r²SCAN+rVV10 gives Li2PoBr6 [P-31m, No. 162] a V/N of 28 A^3/atom.